Computed values

Fe5Ga3Sn2 (Cmcm); r2SCAN; ΔE for the lowest-energy site swap of two unlike atoms: -0.20 eV
rhombohedral In2Hg3Se6 (R3); HSE06; ΔE for the lowest-energy site swap of two unlike atoms: -0.01 eV
trigonal GaFe4Mn (P3m1), elements: metals; r2SCAN; ΔE for the lowest-energy site swap of two unlike atoms: -0.74 eV
ThNbN3 (Cmcm); r2SCAN; ΔE for the lowest-energy site swap of two unlike atoms: 2.67 eV
monoclinic Ag4K2Se3 (C2/m); r2SCAN (remark: another defect is cheaper); ΔE for the lowest-energy site swap of two unlike atoms: 1.35 eV
tetragonal MnSmSbO (P4/nmm); r2SCAN; ΔE for the lowest-energy site swap of two unlike atoms: 4.58 eV
orthorhombic ZrHf2N4 (Pnma), elements: metals; r2SCAN; ΔE for the lowest-energy site swap of two unlike atoms: 0.17 eV
α-pentatantalum trisilicide; r2SCAN; ΔE for the lowest-energy site swap of two unlike atoms: 4.44 eV
tetragonal Zr2ScSb (I-4), elements: metals; r2SCAN; ΔE for the lowest-energy site swap of two unlike atoms: 0.08 eV
tetragonal Zn4Ni15Ge (P4/mmm); r2SCAN; ΔE for the lowest-energy site swap of two unlike atoms: -0.09 eV
hexagonal Cu9Mg2La (P6_3/mmc); r2SCAN; ΔE for the lowest-energy site swap of two unlike atoms: 0.99 eV
La2Al3Si (Pmm2); r2SCAN; ΔE for the lowest-energy site swap of two unlike atoms: -0.04 eV
tetragonal ZnCoSc2 (P4/mmm); r2SCAN; ΔE for the lowest-energy site swap of two unlike atoms: 0.60 eV
orthorhombic MoBi2O6 (Aea2); HSE06; ΔE for the lowest-energy site swap of two unlike atoms: 1.90 eV
tetragonal In2ZnAg2S5 (I-42d), elements: metals; r2SCAN; ΔE for the lowest-energy site swap of two unlike atoms: 0.14 eV
tetragonal Th2HoSi2 (P4/mbm); r2SCAN; ΔE for the lowest-energy site swap of two unlike atoms: 0.19 eV
α-manganese orthosilicate; r²SCAN+U; ΔE for the lowest-energy site swap of two unlike atoms: 3.11 eV
monoclinic Co4Fe5Ge (C2/m); r2SCAN; ΔE for the lowest-energy site swap of two unlike atoms: 0.00 eV
hexagonal Ga2SrAs2 (P6_3/mmc), elements: metals; r2SCAN; ΔE for the lowest-energy site swap of two unlike atoms: 2.57 eV
Ga6Si5 (R-3c), elements: metals; r2SCAN; ΔE for the lowest-energy site swap of two unlike atoms: 0.22 eV
hexagonal CuErSi (P6_3/mmc); r2SCAN; ΔE for the lowest-energy site swap of two unlike atoms: 1.05 eV
cubic Zn3Ta3N (Fd-3m); r2SCAN; ΔE for the lowest-energy site swap of two unlike atoms: 2.78 eV
tetragonal Sr5Si3 (I4/mcm); r2SCAN (remark: another defect is cheaper); ΔE for the lowest-energy site swap of two unlike atoms: 2.98 eV
monoclinic Ga2Ag2Se3S (C2); r2SCAN; ΔE for the lowest-energy site swap of two unlike atoms: 1.47 eV
ZrIrSi (Pnma); r2SCAN; ΔE for the lowest-energy site swap of two unlike atoms: 2.56 eV
orthorhombic InZnCsSe3 (Cmcm), elements: metals; r²SCAN+rVV10; ΔE for the lowest-energy site swap of two unlike atoms: 0.67 eV
rhombohedral Ga3Ni8Mn4Ge (R-3m); r2SCAN; ΔE for the lowest-energy site swap of two unlike atoms: 0.01 eV
monoclinic AuBiO2 (P2_1/m); r2SCAN; ΔE for the lowest-energy site swap of two unlike atoms: 2.64 eV
Ge2Te3 (P-31m); r²SCAN+rVV10; ΔE for the lowest-energy site swap of two unlike atoms: 0.90 eV
orthorhombic Zn2AgBO4 (Pmn2_1), elements: metals; r2SCAN; ΔE for the lowest-energy site swap of two unlike atoms: 0.99 eV
Cu2HgIn2S5 (C2221), elements: metals; r2SCAN; ΔE for the lowest-energy site swap of two unlike atoms: 0.21 eV
tetragonal Y2SiSe (I4_1/amd); r²SCAN+rVV10 (remark: another defect is cheaper); ΔE for the lowest-energy site swap of two unlike atoms: 8.83 eV